Relaxed structures from a DFT study of interstitial O near the interface of HfO2/SiO2 on Si0.5Ge0.5(001) strained to Si

They can include metastable forms and reference structures, such as a clean host or a free molecule. Learned potentials proposed many of the starting structures, and made any amorphous part.

A periodic cell (Ge40H4Hf33O131Si82, charge -1, net moment 1 μB), relaxed in r2SCAN:
290
Lattice="10.8885 0 0 0 10.8885 0 1.0953 -0.3708 38.3968" pbc="T T T"
O 8.333 8.128 0.036
Si 9.483 9.275 0.144
Si 4.055 3.866 0.165
Si 4.06 9.442 0.241
Si 1.618 1.746 0.279
Si 1.997 7.063 0.253
Si 7.507 1.815 0.441
Si 9.142 3.624 0.442
Si 7.234 6.974 0.354
Si 0.225 8.117 1.446
Si 2.855 0.099 1.504
Ge 5.628 8.236 1.544
Si 8.506 0.05 1.576
Si 5.665 2.761 1.55
Si 3.055 5.494 1.583
Ge 0.099 2.809 1.684
Si 8.332 5.418 1.686
Si 4.276 1.395 2.915
Si 9.783 6.802 2.942
Ge 1.56 9.528 2.897
Ge 1.578 4.21 2.988
Ge 4.341 6.85 3.039
Ge 7.046 9.616 2.953
Ge 9.775 1.329 3.117
Ge 6.948 4.102 3.074
Si 5.6 0.035 4.344
Si 2.945 2.759 4.307
Si 8.416 8.184 4.298
Si 8.379 2.746 4.42
Si 0.185 5.5 4.413
Si 2.943 8.234 4.36
Ge 0.282 -0.032 4.466
Ge 5.66 5.502 4.511
Ge 1.646 1.432 5.818
Ge 6.998 1.372 5.768
Ge 4.211 4.105 5.808
Si 9.737 4.109 5.796
Ge 1.587 6.858 5.769
Ge 7.096 6.901 5.838
Ge 9.697 9.518 5.8
Si 4.291 9.565 5.776
Si 2.985 0.028 7.194
Si 8.376 0.038 7.181
Si 11.071 2.75 7.189
Ge 5.636 2.755 7.196
Si 2.921 5.513 7.203
Si 8.42 5.462 7.202
Si 5.626 8.22 7.194
Ge 11.09 8.179 7.226
Ge 4.285 1.397 8.64
Si 9.718 1.388 8.571
Ge 1.569 4.126 8.579
Ge 7.017 4.143 8.608
Si 4.288 6.846 8.582
Ge 1.599 9.581 8.603
Ge 7.035 9.563 8.59
Ge 9.707 6.825 8.658
Ge 5.695 0.046 10.048
Si 11.035 0.007 9.957
Si 8.365 2.725 9.962
Si 2.96 2.821 9.996
Si 5.612 5.495 9.993
Si 2.968 8.196 9.979
Si 8.365 8.221 10.04
Ge 11.099 5.463 10.062
Ge 1.578 1.379 11.263
Ge 9.638 4.093 11.406
Si 4.309 4.153 11.427
Ge 1.607 6.884 11.435
Ge 6.972 6.851 11.423
Ge 4.316 9.535 11.423
Si 9.718 9.566 11.422
Ge 7.063 1.424 11.498
Si 2.958 0.091 12.684
Ge 11.057 2.663 12.702
Si 5.641 2.807 12.844
Si 2.979 5.515 12.812
Si 8.321 5.495 12.816
Si 11.059 8.216 12.806
Si 8.394 -0.024 12.876
Ge 5.656 8.212 12.962
Ge 1.552 4.093 14.02
Si 4.279 1.4 14.134
Ge 1.607 9.629 14.065
Si 9.704 6.843 14.173
Ge 9.756 1.32 14.257
Ge 6.981 4.154 14.305
Ge 4.181 6.858 14.392
Ge 7.12 9.576 14.441
Si 2.64 2.532 15.375
Si 10.904 5.242 15.355
Si 0.537 0.218 15.53
Si 8.706 3.008 15.489
Si 5.392 -0.109 15.556
Si 3.079 8.627 15.61
Si 5.841 5.78 15.651
Si 8.257 7.853 15.761
O 1.58 1.412 15.935
O 9.818 4.132 15.966
O 4.284 9.652 16.035
O 7.026 6.825 16.061
H 0.761 5.878 16.462
O 3.09 3.319 16.73
H 5.856 0.566 16.793
O 8.167 2.245 16.831
O 11.167 10.303 16.944
O 2.223 8.446 17.01
O 5.155 5.407 17.081
O 8.903 8.064 17.273
Si 1.195 9.348 17.903
Si 7.878 2.722 18.347
Si 2.604 3.374 18.273
O 6.481 3.538 18.297
O 1.083 3.982 18.394
O 10.05 5.927 18.354
Si 5.322 4.646 18.482
Si 9.728 7.503 18.559
O 11.101 8.34 18.691
O 9.247 3.475 18.832
O 2.683 1.89 18.89
O 3.829 4.205 18.973
Si 10.523 4.498 18.981
O 2.011 10.235 18.99
O 7.506 1.472 19.278
O 5.939 5.585 19.651
Si 2.092 0.734 19.834
O 8.912 7.702 19.982
O 0.581 1.23 20.203
O 6.686 10.054 20.306
Si 7.554 0.527 20.575
O 10.751 4.727 20.557
O 9.145 0.224 20.779
Si 6.405 5.172 21.15
O 2.952 0.565 21.189
Si 10.411 1.005 21.378
O 7.849 4.507 21.399
Si 9.184 7.969 21.565
Hf 6.017 8.779 21.634
O 5.306 4.133 21.777
O 6.408 6.64 21.864
O 10.376 8.915 21.902
O 7.09 1.202 21.959
O 3.273 5.733 21.998
O 10.058 2.395 22.216
Hf 9.732 4.444 22.158
O 4.168 8.206 22.206
O 9.324 6.559 22.419
O 7.863 8.563 22.412
O 2.866 3.122 22.494
Si 3.908 4.34 22.527
O 1.569 7.673 22.47
O 11.061 0.251 22.66
Si 3.033 7.163 22.699
O 5.417 10.251 22.895
Hf 3.167 1.012 23.108
Hf 0.707 9.207 23.44
O 11.304 4.792 23.475
O 2.598 9.933 23.603
Hf 7.593 6.622 23.684
Hf 6.606 0.83 23.851
O 4.929 1.935 23.892
O 1.604 1.79 24.056
O 3.858 4.571 24.186
O 6.482 4.987 24.154
Hf 10.453 1.516 24.282
O 8.429 1.967 24.323
O 8.873 4.848 24.288
O 3.36 7.186 24.372
O 5.891 7.596 24.386
Hf 1.859 3.803 24.503
Hf 4.453 9.18 24.454
O 11.48 7.809 24.981
Hf 10.446 6.014 25.064
O 8.753 7.443 25.124
O 10.653 10.581 25.061
O 6.232 10.132 25.217
Hf 7.514 3.585 25.342
Hf 5.052 5.903 25.32
O 3.729 0.315 25.371
O 11.014 3.049 25.585
O 1.396 5.462 25.793
O 6.598 1.657 25.861
Hf 4.548 2.18 26.021
O 2.724 2.995 26.235
O 5.6 3.994 26.271
Hf 2.169 7.301 26.339
O 3.729 8.752 26.355
O 6.72 6.257 26.65
O 3.772 6.009 26.84
O 9.814 5.984 26.941
O 8.614 9.763 26.851
Hf 6.818 -0.255 27.082
Hf 8.315 7.58 27.116
Hf 10.535 10.404 27.117
O 1.471 0.76 27.18
O 8.014 3.744 27.231
O 1.294 9.104 27.194
Hf 3.04 10.461 27.224
O 9.943 1.438 27.362
Hf 0.959 2.7 27.487
O 4.72 0.878 27.669
O 6.519 8.797 27.884
Hf 6.529 4.904 28.221
O 9.99 7.94 28.347
O 1.957 6.889 28.398
O 7.286 1.124 28.514
O 10.408 3.901 28.528
O 2.257 3.784 28.65
Hf 8.895 2.482 28.702
O 4.917 3.681 28.81
Hf 3.402 5.461 28.827
O 8.044 6.162 28.877
Hf 9.977 5.844 29.077
O 5.246 6.386 29.174
O 2.787 9.708 29.191
O 10.64 10.324 29.204
Hf 0.853 8.502 29.304
Hf 5.615 1.874 29.52
O 0.948 1.857 29.676
O 7.321 3.461 29.727
Hf 5.791 8.32 29.716
O 5.43 10.474 29.98
O 3.749 1.496 30.214
O 11.086 6.929 30.441
Hf 2.382 2.962 30.527
O 9.299 1.87 30.597
O 2.921 5.109 30.712
O 7.408 8.202 30.697
Hf 3.625 10.352 30.841
Hf 10.922 0.481 30.912
O 9.563 4.655 31.062
O 4.424 8.461 31.211
O 0.944 9.352 31.214
O 5.874 2.496 31.56
Hf 7.951 3.234 31.719
O 1.972 0.847 31.927
O 1.08 3.675 31.98
Si 10.601 4.491 32.281
Si 7.738 8.397 32.266
O 3.529 3.373 32.394
O 7.102 4.921 32.402
O 9.198 7.834 32.529
Hf 11.191 7.859 32.473
O 9.905 0.088 32.605
O 2.419 7.203 32.587
O 7.489 9.944 32.644
Si 4.86 2.594 32.839
Hf 2.537 5.174 32.792
O 11.26 5.802 32.945
O 7.828 1.697 32.95
O 3.238 9.83 33.02
O 6.526 7.583 33.08
O 4.288 1.109 33.205
Si 8.433 0.241 33.252
Si 2.776 0.468 33.315
O 4.753 5.936 33.269
Hf 4.082 7.943 33.283
O 9.784 3.573 33.378
Si 6.403 5.929 33.42
O 5.468 3.313 34.17
O 11.222 8.717 34.258
O 1.954 0.772 34.634
O 2.469 5.197 34.752
O 7.216 5.836 34.832
O 8.289 0.065 34.875
Si 10.009 3.429 35.044
O 3.444 7.614 35.138
O 11.535 2.872 35.381
O 3.513 2.541 35.64
O 8.807 2.511 35.573
O 9.675 4.915 35.568
O 9.287 7.467 35.565
Si 5.14 2.798 35.704
Si 10.785 8.139 35.696
O 6.219 1.563 35.833
Si 1.986 1.95 35.763
Si 8.523 6.055 35.792
Si 2.472 6.451 35.773
Si 7.832 1.242 35.887
O 11.85 6.973 36.047
O 5.48 3.8 36.945
O 10.855 9.219 36.937
O 1.904 1.254 37.221
O 2.902 5.894 37.236
O 7.924 5.963 37.295
O 8.169 0.789 37.387
H 5.761 9.623 37.394
H 10.708 3.67 37.502
O 4.04 7.951 38.202
O 3.963 2.382 38.385

A periodic cell (Ge40H4Hf33O131Si82, charge -1, net moment 1 μB), relaxed in r2SCAN:
290
Lattice="10.8885 0 0 0 10.8885 0 1.0953 -0.3708 38.3968" pbc="T T T"
O 8.377 8.044 0.025
Si 9.505 9.211 0.146
Si 4.074 3.796 0.159
Si 2.019 6.992 0.241
Si 4.098 9.359 0.223
Si 1.642 1.674 0.254
Si 7.262 6.907 0.344
Si 7.528 1.744 0.422
Si 9.17 3.541 0.426
Si 0.254 8.043 1.43
Si 2.882 0.014 1.471
Si 5.689 2.682 1.53
Ge 5.66 8.154 1.535
Si 3.07 5.41 1.566
Si 8.518 10.861 1.56
Ge 0.126 2.723 1.668
Si 8.358 5.336 1.659
Si 4.306 1.299 2.886
Si 9.817 6.709 2.914
Ge 1.603 9.435 2.873
Ge 7.079 9.523 2.942
Ge 6.987 4.007 3.045
Ge 1.61 4.113 2.973
Ge 4.385 6.741 3.012
Ge 9.81 1.232 3.091
Si 2.976 2.653 4.284
Si 2.989 8.122 4.32
Si 8.45 8.081 4.275
Si 5.629 10.826 4.32
Si 8.412 2.646 4.386
Si 0.216 5.403 4.386
Ge 0.314 10.753 4.436
Ge 5.7 5.389 4.488
Ge 7.037 1.268 5.729
Ge 1.64 6.747 5.725
Si 4.332 9.441 5.737
Ge 1.681 1.318 5.789
Ge 4.256 3.983 5.782
Si 9.771 4 5.758
Ge 7.139 6.783 5.809
Ge 9.737 9.408 5.773
Si 8.408 -0.069 7.14
Si 0.208 2.633 7.148
Si 3.012 10.772 7.146
Ge 5.67 2.618 7.172
Si 8.471 5.348 7.175
Si 2.962 5.393 7.163
Ge 0.267 8.07 7.177
Si 5.668 8.095 7.156
Si 9.755 1.263 8.536
Ge 1.614 3.989 8.525
Si 4.314 6.731 8.544
Ge 7.089 9.432 8.541
Ge 4.333 1.202 8.588
Ge 7.056 4.018 8.56
Ge 9.815 6.695 8.605
Ge 1.63 9.464 8.591
Si 2.969 2.606 9.893
Si 8.399 2.593 9.915
Si 5.643 5.371 9.925
Si 8.499 8.129 9.947
Si 11.056 10.773 9.95
Ge 0.312 5.344 10.035
Si 2.993 8.069 9.965
Ge 5.712 10.726 10.029
Ge 7.099 6.756 11.236
Ge 1.615 1.215 11.269
Si 4.315 3.93 11.251
Ge 9.724 3.956 11.319
Ge 7.103 1.235 11.409
Ge 1.678 6.768 11.477
Ge 4.328 9.348 11.468
Si 9.786 9.439 11.452
Si 8.395 5.394 12.649
Si 2.96 -0.069 12.741
Ge 11.079 2.541 12.679
Si 5.662 2.63 12.669
Si 3.064 5.253 12.714
Ge 5.787 7.962 12.874
Si 11.116 8.097 12.897
Si 8.388 10.73 12.871
Ge 1.508 4.045 13.996
Ge 6.85 4.194 14
Ge 4.951 5.939 13.984
Si 4.254 1.389 14.076
Ge 9.681 1.286 14.227
Si 9.572 6.785 14.153
Ge 1.702 9.465 14.255
Ge 6.998 9.494 14.425
Si 10.812 5.21 15.292
Si 2.623 2.524 15.352
Si 8.537 3.045 15.413
Si 5.196 10.72 15.518
Si 0.486 0.209 15.557
Si 8.109 7.821 15.798
O 1.576 1.382 15.889
O 9.713 4.101 15.881
Si 3.412 9.202 16.02
Si 5.21 6.621 16.147
O 6.808 6.941 16.281
H 0.685 5.814 16.409
O 4.264 7.888 16.45
O 3.078 3.286 16.728
H 5.694 0.425 16.793
O 8.019 2.3 16.774
O 10.999 10.489 17.047
O 8.898 8.051 17.233
O 4.854 5.561 17.29
O 2.499 9.416 17.36
Si 1.07 9.652 18.071
O 6.423 3.679 18.217
Si 7.783 2.805 18.294
Si 2.554 3.322 18.259
O 10.047 5.927 18.331
O 1.042 3.96 18.364
Si 9.774 7.513 18.493
O 11.194 8.285 18.474
Si 5.206 4.677 18.564
O 2.572 1.808 18.82
O 9.187 3.501 18.767
Si 10.486 4.488 18.954
O 3.769 4.079 19.057
O 7.371 1.6 19.277
O 1.425 10.399 19.453
O 5.837 5.596 19.735
O 9.007 7.781 19.939
Si 1.944 0.933 20.01
O 6.714 10.155 20.318
O 0.591 1.725 20.454
O 10.699 4.718 20.533
Si 7.541 0.659 20.57
O 9.163 0.462 20.704
Si 6.366 5.239 21.218
O 2.932 0.736 21.263
O 7.826 4.606 21.448
Si 10.348 1.229 21.468
Si 9.202 8.063 21.532
Hf 6.012 8.883 21.636
O 5.288 4.194 21.869
O 6.379 6.732 21.882
O 10.368 9.035 21.882
O 7.102 1.287 21.988
O 3.274 5.833 22.018
Hf 9.726 4.573 22.178
O 4.156 8.314 22.228
O 9.943 2.539 22.389
O 9.33 6.668 22.412
O 7.866 8.643 22.371
O 1.554 7.776 22.476
O 2.822 3.238 22.571
Si 3.881 4.442 22.584
O 10.958 0.371 22.702
Si 3.017 7.266 22.708
O 5.422 10.341 22.904
Hf 3.135 1.13 23.19
Hf 0.677 9.315 23.442
O 11.301 4.923 23.493
O 2.567 10.037 23.617
Hf 7.588 6.721 23.68
Hf 6.582 0.927 23.879
O 4.915 2.046 23.933
O 1.549 1.882 24.1
O 3.828 4.689 24.234
O 6.471 5.094 24.167
O 8.858 4.947 24.3
Hf 10.405 1.603 24.369
O 8.382 2.031 24.4
O 3.347 7.291 24.383
O 5.888 7.697 24.397
Hf 4.437 9.27 24.449
Hf 1.829 3.902 24.533
O 11.467 7.899 24.98
Hf 10.431 6.109 25.083
O 8.738 7.532 25.136
O 10.636 10.636 25.083
O 6.209 10.222 25.228
Hf 5.049 6.009 25.336
O 3.705 0.417 25.382
Hf 7.492 3.68 25.357
O 10.982 3.173 25.619
O 1.379 5.56 25.824
O 6.56 1.738 25.91
Hf 4.536 2.27 26.068
O 2.701 3.078 26.256
O 5.587 4.09 26.28
Hf 2.159 7.392 26.34
O 3.722 8.846 26.358
O 6.712 6.328 26.669
O 3.763 6.104 26.85
O 8.589 9.829 26.869
O 9.79 6.057 26.958
Hf 6.789 -0.192 27.098
Hf 8.296 7.651 27.131
Hf 10.512 10.459 27.129
O 1.446 0.829 27.178
O 8.002 3.812 27.244
O 1.279 9.171 27.206
Hf 3.019 10.537 27.237
O 9.919 1.502 27.338
Hf 0.943 2.77 27.502
O 4.703 0.926 27.69
O 6.497 8.851 27.888
Hf 6.513 4.961 28.233
O 1.952 6.966 28.411
O 9.97 8.009 28.365
O 7.279 1.173 28.53
O 10.389 3.959 28.541
Hf 8.88 2.535 28.701
O 2.239 3.856 28.657
O 4.905 3.71 28.793
Hf 3.378 5.533 28.824
O 8.023 6.22 28.895
Hf 9.954 5.899 29.087
O 5.231 6.427 29.182
O 2.769 9.774 29.199
O 10.629 10.389 29.211
Hf 0.837 8.558 29.314
Hf 5.609 1.924 29.528
O 0.945 1.915 29.673
O 7.309 3.511 29.733
Hf 5.783 8.361 29.721
O 5.428 10.512 29.985
O 3.744 1.539 30.219
O 11.076 6.972 30.444
Hf 2.385 3.012 30.521
O 9.295 1.922 30.595
O 2.934 5.153 30.714
O 7.399 8.223 30.698
Hf 3.627 10.393 30.845
Hf 10.92 0.534 30.915
O 9.55 4.699 31.072
O 4.413 8.495 31.21
O 0.924 9.393 31.222
O 5.868 2.534 31.561
Hf 7.947 3.27 31.722
O 1.967 0.88 31.923
O 1.077 3.717 31.968
Si 10.594 4.524 32.283
Si 7.727 8.428 32.265
O 3.522 3.405 32.395
O 7.093 4.956 32.395
O 9.188 7.872 32.536
Hf 11.181 7.893 32.474
O 9.896 0.123 32.594
O 2.409 7.236 32.589
O 7.474 9.98 32.616
Si 4.851 2.622 32.838
Hf 2.529 5.208 32.783
O 7.818 1.728 32.948
O 11.251 5.834 32.95
O 3.231 9.855 33.019
O 6.519 7.617 33.087
Si 8.422 0.268 33.234
O 4.281 1.133 33.191
Si 2.768 0.492 33.308
O 4.747 5.966 33.262
Hf 4.072 7.97 33.288
O 9.788 3.584 33.373
Si 6.396 5.961 33.417
O 5.465 3.327 34.173
O 11.22 8.728 34.268
O 1.944 0.779 34.625
O 2.471 5.193 34.738
O 7.213 5.851 34.824
O 8.287 0.063 34.851
Si 10.012 3.426 35.039
O 3.441 7.613 35.141
O 11.539 2.875 35.377
O 3.514 2.538 35.636
O 8.814 2.502 35.569
O 9.676 4.91 35.562
O 9.289 7.461 35.564
Si 5.143 2.789 35.7
Si 10.788 8.128 35.698
O 6.223 1.554 35.818
Si 1.987 1.948 35.759
Si 8.523 6.048 35.783
Si 2.474 6.439 35.767
Si 7.836 1.231 35.873
O 11.852 6.959 36.039
O 5.49 3.775 36.95
O 10.865 9.194 36.947
O 1.911 1.226 37.203
O 2.901 5.846 37.216
O 7.923 5.928 37.282
O 8.179 0.747 37.361
H 5.807 9.531 37.376
H 10.736 3.585 37.486
O 4.083 7.863 38.188
O 4.001 2.294 38.361

A periodic cell (Ge40H4Hf33O131Si82, charge -1, net moment 1 μB), relaxed in r2SCAN:
290
Lattice="10.8885 0 0 0 10.8885 0 1.0953 -0.3708 38.3968" pbc="T T T"
O 8.344 8.079 0.032
Si 9.484 9.235 0.148
Si 4.055 3.822 0.166
Si 1.994 7.018 0.248
Si 4.063 9.395 0.233
Si 1.619 1.704 0.266
Si 7.506 1.772 0.433
Si 9.142 3.576 0.436
Si 7.237 6.933 0.35
Si 0.226 8.069 1.442
Si 2.853 0.049 1.491
Si 5.664 2.71 1.545
Ge 5.63 8.188 1.537
Si 8.499 0.002 1.569
Si 3.048 5.443 1.575
Ge 0.099 2.758 1.675
Si 8.329 5.368 1.678
Si 4.275 1.337 2.905
Si 9.785 6.745 2.933
Ge 1.565 9.475 2.888
Ge 7.048 9.561 2.947
Ge 1.578 4.153 2.982
Ge 4.345 6.792 3.023
Ge 9.778 1.274 3.104
Ge 6.952 4.045 3.066
Si 5.596 -0.028 4.334
Si 2.943 2.696 4.297
Si 8.415 8.123 4.288
Si 2.948 8.171 4.342
Si 8.382 2.684 4.408
Si 0.184 5.439 4.404
Ge 5.658 5.441 4.496
Ge 0.278 10.796 4.453
Ge 1.594 6.796 5.75
Ge 7 1.305 5.75
Ge 1.645 1.366 5.806
Ge 4.212 4.04 5.792
Si 9.74 4.041 5.785
Ge 7.096 6.833 5.824
Si 4.292 9.492 5.763
Ge 9.696 9.456 5.789
Si 2.979 -0.052 7.173
Si 8.369 -0.031 7.17
Ge 5.636 2.684 7.174
Si 11.067 2.677 7.181
Si 2.921 5.445 7.186
Si 8.419 5.391 7.186
Ge 0.208 8.114 7.203
Si 5.628 8.145 7.184
Ge 4.291 1.307 8.602
Si 9.712 1.311 8.562
Ge 1.574 4.054 8.561
Ge 7.023 4.059 8.589
Si 4.291 6.763 8.571
Ge 9.72 6.753 8.627
Ge 1.592 9.512 8.594
Ge 7.037 9.485 8.583
Si 11.011 -0.079 9.955
Ge 5.686 -0.034 10.031
Si 8.361 2.642 9.957
Si 2.96 2.715 9.951
Si 5.613 5.394 9.974
Ge 11.1 5.392 10.037
Si 2.968 8.122 9.956
Si 8.39 8.144 10.015
Ge 1.56 1.307 11.233
Si 4.323 4.005 11.384
Ge 9.642 4.024 11.382
Ge 1.605 6.817 11.41
Ge 6.997 6.759 11.368
Ge 4.285 9.479 11.407
Si 9.705 9.483 11.446
Ge 7.06 1.326 11.489
Si 2.913 0.029 12.676
Ge 11.05 2.591 12.681
Si 2.963 5.365 12.707
Si 8.332 5.419 12.798
Si 11.082 8.146 12.82
Si 8.351 -0.122 12.909
Si 5.637 2.674 12.86
Ge 5.693 8.147 12.868
Ge 1.555 4.015 13.999
Ge 1.606 9.573 14.105
Ge 9.759 1.233 14.229
Si 4.255 1.268 14.159
Ge 4.4 6.565 14.16
Si 9.712 6.773 14.159
Ge 7.055 3.999 14.274
Ge 7.028 9.47 14.474
Si 10.923 5.179 15.343
Si 2.647 2.469 15.364
Si 0.517 0.186 15.535
Si 8.763 2.91 15.489
O 3.498 7.341 15.533
Si 5.956 5.605 15.612
Si 5.086 10.436 15.555
Si 8.263 7.779 15.75
Si 3.193 8.91 15.732
O 1.568 1.375 15.937
O 9.858 4.053 15.962
O 7.088 6.693 16.055
H 0.784 5.82 16.442
O 3.099 3.279 16.706
O 8.197 2.189 16.843
H 5.42 0.117 16.895
O 5.174 5.327 17.011
O 11.08 10.367 16.989
O 2.485 9.034 17.207
O 8.913 8.034 17.251
Si 1.16 9.518 17.995
Si 2.627 3.37 18.248
Si 7.906 2.712 18.343
O 6.533 3.559 18.278
O 10.059 5.903 18.344
O 1.111 3.985 18.383
Si 5.348 4.64 18.447
Si 9.778 7.489 18.519
O 11.187 8.273 18.56
O 9.281 3.449 18.832
O 2.695 1.889 18.881
O 3.858 4.195 18.942
Si 10.549 4.482 18.976
O 7.481 1.498 19.298
O 1.695 10.355 19.263
O 5.943 5.598 19.618
Si 2.041 0.884 19.947
O 8.996 7.74 19.957
O 6.737 10.081 20.323
O 0.617 1.563 20.356
Si 7.595 0.561 20.59
O 10.769 4.725 20.553
O 9.207 0.327 20.744
Si 6.403 5.218 21.127
O 2.968 0.672 21.246
Si 10.408 1.136 21.434
O 7.854 4.572 21.4
Si 9.215 8.018 21.546
Hf 6.027 8.827 21.647
O 5.304 4.188 21.774
O 6.4 6.69 21.836
O 10.381 8.987 21.902
O 7.147 1.21 21.994
O 3.277 5.793 22.001
Hf 9.744 4.515 22.16
O 4.167 8.268 22.217
O 9.999 2.472 22.323
O 9.35 6.614 22.412
O 7.881 8.592 22.393
O 2.867 3.188 22.532
Si 3.914 4.404 22.538
O 1.567 7.732 22.478
O 11.045 0.325 22.686
Si 3.031 7.222 22.702
O 5.426 10.303 22.907
Hf 3.171 1.081 23.165
Hf 0.705 9.271 23.447
O 11.317 4.862 23.481
O 2.597 9.99 23.621
Hf 7.603 6.666 23.662
Hf 6.609 0.873 23.879
O 4.946 2.001 23.92
O 1.594 1.851 24.085
O 3.864 4.643 24.195
O 6.488 5.041 24.151
Hf 10.444 1.571 24.332
O 8.878 4.894 24.284
O 8.419 1.998 24.377
O 3.363 7.245 24.377
O 5.901 7.647 24.366
Hf 1.865 3.865 24.512
Hf 4.454 9.227 24.45
O 11.48 7.859 24.984
Hf 10.449 6.064 25.067
O 8.748 7.48 25.12
O 10.655 10.615 25.072
O 6.233 10.172 25.23
Hf 7.516 3.635 25.346
Hf 5.064 5.961 25.32
O 3.733 0.376 25.38
O 11.013 3.123 25.602
O 1.4 5.518 25.804
O 6.592 1.696 25.898
Hf 4.56 2.23 26.057
O 2.731 3.047 26.241
O 5.608 4.047 26.268
Hf 2.175 7.351 26.337
O 3.738 8.804 26.358
O 6.724 6.297 26.655
O 3.78 6.059 26.839
O 9.811 6.022 26.944
O 8.615 9.795 26.858
Hf 6.819 -0.223 27.096
Hf 8.316 7.614 27.117
Hf 10.535 10.435 27.123
O 1.471 0.8 27.174
O 8.019 3.781 27.235
O 1.299 9.142 27.2
Hf 3.04 10.502 27.233
O 9.942 1.474 27.348
Hf 0.962 2.74 27.49
O 4.721 0.901 27.685
O 6.519 8.824 27.888
Hf 6.531 4.934 28.221
O 1.968 6.931 28.403
O 9.992 7.974 28.353
O 7.295 1.148 28.528
O 10.41 3.934 28.533
Hf 8.899 2.512 28.702
O 2.26 3.82 28.651
O 4.923 3.689 28.787
Hf 3.399 5.498 28.821
O 8.042 6.193 28.88
Hf 9.974 5.874 29.08
O 5.248 6.404 29.176
O 2.787 9.745 29.196
O 10.643 10.358 29.205
Hf 0.854 8.531 29.309
Hf 5.623 1.9 29.527
O 0.954 1.887 29.671
O 7.323 3.488 29.729
Hf 5.794 8.338 29.718
O 5.44 10.493 29.984
O 3.756 1.52 30.218
O 11.09 6.951 30.44
Hf 2.39 2.987 30.523
O 9.307 1.899 30.596
O 2.938 5.131 30.709
O 7.409 8.206 30.697
Hf 3.638 10.375 30.844
Hf 10.929 0.509 30.912
O 9.561 4.68 31.064
O 4.426 8.478 31.21
O 0.937 9.374 31.218
O 5.876 2.52 31.561
Hf 7.955 3.255 31.72
O 1.975 0.865 31.922
O 1.083 3.699 31.97
Si 10.602 4.51 32.279
Si 7.737 8.411 32.266
O 3.529 3.39 32.394
O 7.102 4.94 32.398
O 9.197 7.851 32.532
Hf 11.19 7.878 32.474
O 9.906 0.106 32.597
O 2.417 7.222 32.586
O 7.487 9.961 32.625
Si 4.859 2.61 32.839
Hf 2.538 5.193 32.783
O 7.827 1.711 32.944
O 11.26 5.819 32.947
O 3.24 9.844 33.018
O 6.526 7.6 33.085
Si 8.431 0.254 33.24
O 4.29 1.122 33.196
Si 2.776 0.481 33.31
O 4.752 5.951 33.261
Hf 4.08 7.958 33.286
O 9.789 3.579 33.372
Si 6.401 5.945 33.418
O 5.467 3.322 34.173
O 11.219 8.723 34.264
O 1.95 0.775 34.626
O 2.473 5.193 34.74
O 7.212 5.841 34.828
O 8.289 0.063 34.859
Si 10.01 3.426 35.039
O 3.444 7.61 35.139
O 11.536 2.872 35.378
O 3.512 2.537 35.638
O 8.809 2.505 35.566
O 9.675 4.911 35.562
O 9.286 7.461 35.564
Si 5.14 2.791 35.702
Si 10.784 8.13 35.697
O 6.219 1.556 35.82
Si 1.984 1.947 35.759
Si 8.521 6.048 35.787
Si 2.473 6.442 35.767
Si 7.832 1.235 35.876
O 11.85 6.963 36.037
O 10.855 9.198 36.945
O 5.481 3.78 36.952
O 1.902 1.235 37.209
O 2.895 5.863 37.224
O 7.92 5.938 37.288
O 8.169 0.766 37.371
H 5.765 9.573 37.385
H 10.705 3.622 37.495
O 4.045 7.901 38.198
O 3.972 2.331 38.374
